* Bi$_2$IrO$_6$ [Pc], absolute temperature 300 K: r2SCAN meta-GGA frequency below which heat is carried (50%) 62 cm-1, frequency below which heat is carried (90%) 400 cm-1
* Ca$_3$IrO$_6$ [R$\bar{3}$], absolute temperature 300 K: r2SCAN meta-GGA frequency below which heat is carried (50%) 56 cm-1, frequency below which heat is carried (90%) 133 cm-1
* RhF$_4$ [Fdd2], absolute temperature 600 K: r2SCAN meta-GGA frequency below which heat is carried (50%) 47 cm-1, frequency below which heat is carried (90%) 100 cm-1
* trigonal Rb$_2$GeF$_6$, absolute temperature 300 K: r2SCAN meta-GGA frequency below which heat is carried (50%) 54 cm-1, frequency below which heat is carried (90%) 339 cm-1
* Gd3FeAlS7 [P63], at 300 K: r2SCAN meta-GGA frequency below which heat is carried (50%) 31 cm-1, frequency below which heat is carried (90%) 130 cm-1
* Ce$_2$(CN$_2$)NCl [Cmmm], absolute temperature 300 K: r2SCAN meta-GGA frequency below which heat is carried (50%) 58 cm-1, frequency below which heat is carried (90%) 157 cm-1
* CuGa$_5$Se$_8$ [P$\bar{4}$2m], absolute temperature 300 K: r2SCAN meta-GGA frequency below which heat is carried (50%) 39 cm-1, frequency below which heat is carried (90%) 79 cm-1
* antifluorite Li$_2$Se, absolute temperature 300 K: r2SCAN meta-GGA frequency below which heat is carried (50%) 72 cm-1, frequency below which heat is carried (90%) 271 cm-1
* Ca$_2$TaN$_3$ [Cmc2$_1$], absolute temperature 300 K: r2SCAN meta-GGA frequency below which heat is carried (50%) 59 cm-1, frequency below which heat is carried (90%) 164 cm-1
* double perovskite Y$_2$NiMnO$_6$, absolute temperature 600 K: r²SCAN+U frequency below which heat is carried (50%) 74 cm-1, frequency below which heat is carried (90%) 226 cm-1
* delta-GeS$_2$, absolute temperature 600 K: r²SCAN+rVV10 frequency below which heat is carried (50%) 32 cm-1, frequency below which heat is carried (90%) 81 cm-1
* K$_2$Te$_3$ [Pnma], absolute temperature 300 K: r²SCAN+rVV10 frequency below which heat is carried (50%) 25 cm-1, frequency below which heat is carried (90%) 55 cm-1
* CrN [P6$_3$/mmc], absolute temperature 300 K: r2SCAN meta-GGA frequency below which heat is carried (50%) 135 cm-1, frequency below which heat is carried (90%) 263 cm-1
* MnTi$_2$O$_5$ [C2/c], absolute temperature 300 K: r²SCAN+U frequency below which heat is carried (50%) 80 cm-1, frequency below which heat is carried (90%) 247 cm-1
* InMoO$_4$ [P2$_1$/c], absolute temperature 300 K: r²SCAN+U frequency below which heat is carried (50%) 65 cm-1, frequency below which heat is carried (90%) 192 cm-1
* GaVO$_4$ [C2/m], absolute temperature 300 K: r2SCAN meta-GGA frequency below which heat is carried (50%) 71 cm-1, frequency below which heat is carried (90%) 372 cm-1